Calculated properties

OFR2 predicts that Ag₇Te₃Se (Cm) has an average DOS within approximately ±0.4 eV of the Fermi level of 0.357 states/eV per atom.

r2SCAN meta-GGA predicts that a Fe substitutional on Mg (Fe(Mg)) in MgLa₂N₂ (I4/mmm) (1 in 5) has an average DOS within approximately ±0.4 eV of the Fermi level of 0.310 states/eV per atom, an electron spin polarization in an energy window around E_F of -7.11 %, a net spin magnetisation per cell of 2.881 Bohr magnetons and a highest spin magnetic moment among all atomic sites of 2.749 Bohr magnetons.

r2SCAN+SOC predicts that FrGaP (Immm) has an average DOS within approximately ±0.4 eV of the Fermi level of 0.196 states/eV per atom.

mBEEF gives a La substitutional on Mo (La(Mo)) in WC-type molybdenum mononitride (25% La) an average DOS within approximately ±0.4 eV of the Fermi level of 0.340 states/eV per atom.

DFT-LDA gives a Cr substitutional on In (Cr(In)) in Pd₃In (Pm-3m) (1 in 8) an average DOS within approximately ±0.4 eV of the Fermi level of 0.778 states/eV per atom, an electron spin polarization in an energy window around E_F of 12.53 % and a highest spin magnetic moment among all atomic sites of 2.744 Bohr magnetons.

r2SCAN meta-GGA gives a neutral Hf-on-Au antisite (Hf(Au)) in Hf₃IrAu₂Al₃ (P31m) (27-atom cell) an average DOS within approximately ±0.4 eV of the Fermi level of 0.509 states/eV per atom.

DFT-LDA predicts that cubic titanium carbide has an average DOS within approximately ±0.4 eV of the Fermi level of 0.155 states/eV per atom.

r2SCAN meta-GGA gives InCu₃O₂ (Ibam) an average DOS within approximately ±0.4 eV of the Fermi level of 0.116 states/eV per atom.

r2SCAN+SOC gives a neutral S vacancy (V(S)) (site 1 of 2) in La₆As₂SeS₃ (C2/m) (36-atom cell) an average DOS within approximately ±0.4 eV of the Fermi level of 0.488 states/eV per atom.

r2SCAN meta-GGA predicts that a neutral Si vacancy (V(Si)) (next to 3 Co and 1 Ni) in HfCoNiSi₃ (R3m) (24-atom cell) has an average DOS within approximately ±0.4 eV of the Fermi level of 0.473 states/eV per atom.

DFT-LDA gives a Cd substitutional on Ge (Cd(Ge)) (next to 6 Pd and 3 Ti) in TiPdGe (P-62m) (1 in 9) (remark: doubtful: the average over energy may be far from the value at the Fermi level itself, and can even change the other way) an average DOS within approximately ±0.4 eV of the Fermi level of 0.709 states/eV per atom.

DFT (PBEsol) predicts that PtAgF6 (P-31c) has an average DOS within approximately ±0.4 eV of the Fermi level of 0.790 states/eV per atom.

DFT (PBEsol) gives a Co substitutional on Y (Co(Y)) in double perovskite Ba₂YMoO₆ (1 in 4) an average DOS within approximately ±0.4 eV of the Fermi level of 0.336 states/eV per atom, an electron spin polarization in an energy window around E_F of -10.79 %, a net spin magnetisation per cell of 1.555 Bohr magnetons and a highest spin magnetic moment among all atomic sites of 2.276 Bohr magnetons.

HSE06 hybrid DFT predicts that a Zn substitutional on Au (Zn(Au)) in Lu₂Au₂In (P4/mbm) (1 in 12) has an average DOS within approximately ±0.4 eV of the Fermi level of 0.461 states/eV per atom.

DFT (PBEsol) predicts that a Pb substitutional on Bi (Pb(Bi)) in AmBi (R-3m) (1 in 14) (remark: doubtful) has an average DOS within approximately ±0.4 eV of the Fermi level of 2.239 states/eV per atom.

DFT (PBEsol) predicts that a neutral Ga-on-Ca antisite (Ga(Ca)) in Ca₂Ni₂GaC (Immm) (24-atom cell) has an average DOS within approximately ±0.4 eV of the Fermi level of 0.428 states/eV per atom.

DFT (PBEsol) predicts that a neutral Au-on-Zn antisite (Au(Zn)) (site 3 of 4) in Mg₃AuZn₈ (Cm) (36-atom cell) has an average DOS within approximately ±0.4 eV of the Fermi level of 0.238 states/eV per atom.

SG4 gives Pd substituting for Au (5-fold site) in La2Au3AgSi4 (P-4m2) (1 in 12) an average DOS within approximately ±0.4 eV of the Fermi level of 0.344 states/eV per atom.

DFT (PBEsol) gives a Hf substitutional on U (Hf(U)) in UIr₂Si₂ (I4/mmm) (1 in 6) an average DOS within approximately ±0.4 eV of the Fermi level of 1.222 states/eV per atom, an electron spin polarization in an energy window around E_F of 13.70 %, a net spin magnetisation per cell of 2.383 Bohr magnetons and a highest spin magnetic moment among all atomic sites of 1.718 Bohr magnetons.

HISS predicts that a neutral Ta vacancy (V(Ta)) in Zr₂Ta₃Ir (P6₃/mmc) (36-atom cell) has an average DOS within approximately ±0.4 eV of the Fermi level of 0.511 states/eV per atom.

HSE06 hybrid DFT predicts that the (100) facet of Y₃ZnN (Cmcm) (5.3 Å film) has an average DOS within approximately ±0.4 eV of the Fermi level of 0.695 states/eV per atom.

DFT (PBEsol) predicts that Pd₅In₆ (C2/m) has an average DOS within approximately ±0.4 eV of the Fermi level of 0.350 states/eV per atom.

DFT (PBEsol) predicts that a neutral Sn vacancy (V(Sn)) (site 2 of 2) in CuGaSn₃O₈ (Cm) (26-atom cell) has an average DOS within approximately ±0.4 eV of the Fermi level of 0.380 states/eV per atom.

DFT (PBEsol) predicts that Fe₂Zn₂OTe₃ (P222₁) has an average DOS within approximately ±0.4 eV of the Fermi level of 0.741 states/eV per atom and a highest spin magnetic moment among all atomic sites of 2.523 Bohr magnetons.